Calculated properties

* orthorhombic SrPdZn2Sn (Imm2): r2SCAN distance between nearest zinc atoms 2.54 angstrom, d_NN(Pd–Zn) 2.56 angstrom, d_NN(Pd–Sn) 2.66 angstrom, d_NN(Sr–Zn) 3.37 angstrom
* rhombohedral AuRhS2 (R-3m): r²SCAN shifted to the HSE06 gap ordinary refractive index at 589 nm 3.64, RI at 589 nm (along c) 4.12
* hexagonal Y3IrPdAgIn3 (P-6): r2SCAN absorption cross section per particle volume (C_abs/V) for a small sphere immersed in water, 400 to 700 nm 16 μm²/μm³, absorption cross section per particle volume (C_abs/V) for a small sphere immersed in water, 700 to 1350 nm 5.4 μm²/μm³
* tetragonal La2ScIn3 (P4/mmm): r2SCAN d_NN(Sc–In) 3.10 angstrom, d_NN(La–In) 3.41 angstrom
* monoclinic Ca2EuI6 (C2/m): r²SCAN+rVV10 shifted to the HSE06 gap photon energy at which the direct absorption coefficient reaches 1 μm⁻¹ 3.17 eV, calculated onset–gap separation (E_onset − E_gap) 0.06 eV, photon energy at which the direct absorption coefficient reaches 10 μm⁻¹ 6.68 eV, direct-transition absorption coefficient α(589 nm) 0.00 per μm, maximum theoretical PV efficiency for a 0.5-micrometer-thick absorber (direct absorption only) 2.9 %
* Mn2Pt9As (P4/mmm): r2SCAN total DOS at the Fermi energy calculated with SOC 0.67 per eV per atom
* AgNiTe (P4/nmm): r2SCAN Ag 4d PDOS per atom integrated over occupied states 9.8, centre of gravity of the occupied Ag 4d states with respect to the Fermi energy -4.83 eV, Ni 3d PDOS per atom integrated over occupied states 9.0, centre of gravity of the occupied Ni 3d states with respect to the Fermi energy -1.58 eV, Te 5s PDOS per atom integrated over occupied states 1.8, centre of gravity of the occupied Te 5s states with respect to the Fermi energy -12.49 eV
* orthorhombic Sc5Si2S2 (Cmce): r2SCAN DOS at E_F 0.66 per eV per atom
* orthorhombic Na2PbI4 (Cmmm): r²SCAN+rVV10 distance to the convex hull 2 meV atom⁻¹, E_coh per atom 2.75 eV per atom, ρ 4.83 g/cm³, ΔE_f with SOC -1.106 eV per atom
* triclinic C26H34Cl4NOPPd (P1): r²SCAN+rVV10 conduction-band effective mass along c 14 m_e
* monoclinic Sc5In (Cm): r2SCAN mean atoms-in-molecules (AIM) charge on In -1.87 e
* orthorhombic MnInZrTe3 (Cmcm): HSE06 calculated band-gap energy 0.00 eV
* orthorhombic K2CuCrSe4 (Fddd): r²SCAN+rVV10 intraband plasma frequency 1.20 eV, RMS Fermi velocity 1.83 ×10⁵ m/s, ρ_0λ product 68.8 ×10⁻¹⁶ Ω m², minimum plasma frequency 0.27 eV, Drude plasma energy (maximum over directions) 1.76 eV, electrical resistivity times electron mean free path (ρ·λ) for transport along the best axis 32.5 ×10⁻¹⁶ Ω m²
* tetragonal AgGa2Sn2 (P4/mbm): r2SCAN Sn 5s PDOS per atom integrated over occupied states 1.6, centre of gravity of the occupied Sn 5s states with respect to the Fermi energy -6.41 eV, Sn 5p PDOS per atom integrated over occupied states 2.2, centre of gravity of the occupied Sn 5p states with respect to the Fermi energy -3.42 eV
* Bi2Ti4O11 (C2/c): r2SCAN shear modulus μ 67.7 GPa, modulus of elasticity 172 GPa, Poisson's ratio 0.27, ρ 6.24 g/cm³, bulk modulus (K) 124 GPa, universal anisotropic index 0.15 [experimental value: density = 6.1 g/cm³ (single crystal, pycnometric)]
* La5ON4 (Immm): r2SCAN real part of the relative permittivity at 633 nm 5.2, imaginary permittivity ε″ at 633 nm 2.0
* Sc4Pd3Pt (R-3m): r2SCAN absorption cross section per particle volume (C_abs/V) for a small sphere immersed in water, 400 to 700 nm 32 μm²/μm³, absorption cross section per particle volume (C_abs/V) for a small sphere immersed in water, 700 to 1350 nm 6.1 μm²/μm³
* monoclinic Na3Mg2IrO6 (C2/m): r2SCAN Neel temperature 57 K, T_MF 97 K, Weiss temperature 66 K, magnon bandwidth W 59 meV, largest spin-wave velocity 7.3 km/s, lowest spin-wave speed c_min 1.6 km/s
* trigonal SrPt2ZnSi2 (P-3m1): r2SCAN worst-axis resistivity scaling figure of merit ρ_0 × λ 184 ×10⁻¹⁶ Ω m²
* La8Ir4In (C2/m): r2SCAN average atomic basin volume of lanthanum from Bader analysis 27.8 Å3, average atomic basin volume of iridium from Bader analysis 33.1 Å3, average atomic basin volume of indium from Bader analysis 48.8 Å3
* monoclinic ZrRuGa2 (P2_1/m): r2SCAN average atomic basin volume of zirconium from Bader analysis 14.5 Å3, average atomic basin volume of ruthenium from Bader analysis 19.9 Å3, average atomic basin volume of gallium from Bader analysis 15.8 Å3
* trigonal V5S6 (P-31c): r2SCAN DOS at E_F 0.20 per eV per atom
* tetragonal LaScAl2 (P4/mmm): r2SCAN spectral width of the hyperbolic regime 0.00 eV, average interband ε₂ between 800 and 2500 nm 31
* hexagonal Ba2Zn2As2O (P6_3/mmc): r²SCAN shifted to the HSE06 gap calculated onset–gap separation (E_onset − E_gap) 0.03 eV, photon energy at which the direct absorption coefficient reaches 10 μm⁻¹ 2.18 eV, direct-transition absorption coefficient α(589 nm) 8.7 per μm, maximum theoretical PV efficiency for a 0.5-micrometer-thick absorber (direct absorption only) 31.7 %
* orthorhombic La3RuSi2 (Pnma): r2SCAN La 5d PDOS per atom integrated over occupied states 2.1, centre of gravity of the occupied La 5d states with respect to the Fermi energy -1.88 eV, La 4f PDOS per atom integrated over occupied states 0.2, centre of gravity of the occupied La 4f states with respect to the Fermi energy -1.32 eV, Ru 4d PDOS per atom integrated over occupied states 7.4, centre of gravity of the occupied Ru 4d states with respect to the Fermi energy -2.09 eV
* monoclinic CsBS3O11 (P2_1/c): r2SCAN elastic stiffness constant C44 7.9 GPa, elastic stiffness constant C55 10.2 GPa, elastic stiffness constant C66 7.6 GPa, elastic stiffness constant C15 -2.0 GPa, elastic stiffness constant C25 0.6 GPa, elastic stiffness constant C35 -1.9 GPa
* tetragonal ZrCoGa5 (P4/mmm): r2SCAN mean atomic volume 15.8 Å³ per atom
* tetragonal LiZnRhF6 (P4_2nm): r2SCAN distance to the convex hull 0.0 meV atom⁻¹, E_coh per atom 3.93 eV per atom, ρ 4.78 g/cm³
* Ta4V9 (R-3m): r2SCAN intraband plasma frequency 2.54 eV, RMS Fermi velocity 1.94 ×10⁵ m/s, ρ_0λ product 17.3 ×10⁻¹⁶ Ω m², minimum plasma frequency 2.04 eV, Drude plasma energy (maximum over directions) 2.75 eV, electrical resistivity times electron mean free path (ρ·λ) for transport along the best axis 15.5 ×10⁻¹⁶ Ω m²
* tetragonal Ni3Pt2 (I4/mmm): r2SCAN absorption cross section per particle volume (C_abs/V) for a small sphere immersed in water, 400 to 700 nm 14 μm²/μm³, absorption cross section per particle volume (C_abs/V) for a small sphere immersed in water, 700 to 1350 nm 2.7 μm²/μm³
* orthorhombic Sc3Pd4Ge2Si2 (Immm): r2SCAN intraband plasma frequency 3.00 eV, RMS Fermi velocity 3.73 ×10⁵ m/s, ρ_0λ product 22.5 ×10⁻¹⁶ Ω m², minimum plasma frequency 2.35 eV, Drude plasma energy (maximum over directions) 3.69 eV, electrical resistivity times electron mean free path (ρ·λ) for transport along the best axis 16.9 ×10⁻¹⁶ Ω m²
* orthorhombic HoAsSe (Pnma): r2SCAN EFG tensor eigenvalue V_zz for As -32.0 ×10²¹ V/m², quadrupole asymmetry parameter for arsenic 0.19, modulus of the arsenic nuclear quadrupole coupling e²Qq/h 240 MHz, highest pure quadrupole resonance frequency of arsenic 121 MHz, EFG tensor eigenvalue V_zz for Se -4.03 ×10²¹ V/m², quadrupole asymmetry parameter for selenium 0.28